Cr1 O4 Tl2(0 0 1) in Pnma, spin polarisation off | r²SCAN+rVV10 | surface energy 0.30 J/m2
Hg1 Se2 Te1 in P2<sub>1</sub>/c | HSE06 | calculated band gap 1.27 eV
Fe3 Ge1 Ni12(0 0 1) in P4/mmm | RPBE | adsorption energy of whole H2O in RPBE -0.12 eV
Be1 O2 Zn1 in Pna2<sub>1</sub> | HSE06 | calculated least direct gap 4.79 eV
YCu2Te3 in C2/m, element: Cu | r²SCAN+rVV10, harmonic | lowest optical phonon at Γ (negative if imaginary) by r2SCAN 37 cm⁻¹ | highest phonon at Γ without the LO shift by r2SCAN 198 cm⁻¹ | lowest phonon among the waves that double the cell (negative if imaginary) by r2SCAN 16 cm⁻¹ | most imaginary phonon (negative, or 0 if there is none) by r2SCAN 0 cm⁻¹ | top of the phonon spectrum by r2SCAN 201 cm⁻¹ | mean phonon frequency by r2SCAN 119 cm⁻¹
Hf2 O6 Ti1 in C2/m | r²SCAN+U | volume 10.9 Å³/atom
Na2PbI4 in Cmmm | r²SCAN+rVV10 | density 4.83 g/cm³ | energy above competing phases 2 meV/atom | cohesive energy 2.75 eV/atom
Bi1 Cu1 O1 Se1 in P4/nmm | HSE06 | net magnetic moment 0.00 μB/atom